Simulation summary

## rock-salt LaP(001) slab, film 15.1 angstroms in thickness
PBE results
remark: doubtful
density of states within about 0.2 eV of the Fermi energy: 0.053 states/eV per atom